{"compound": "MnRhPtAl", "space_group": "F-43m", "method": "hybrid DFT (HSE06)", "calculated band gap [eV]": 0.00}